harmonic transition-state theory on rev-vdW-DF2 gives the reaction SiH3Cl* → SiH2Cl* + H* on Si-terminated Mo3Si(110) (remark: this method missed its lab check on barriers) a log10 of the forward rate constant in s⁻¹ (200 °C) of 10.6, a log10 of the forward rate constant in s⁻¹ (300 °C) of 11.1, a log10 of the forward rate constant in s⁻¹ (400 °C) of 11.5 and a log10 of the reaction probability per collision from the gas (300 °C) of 0.0.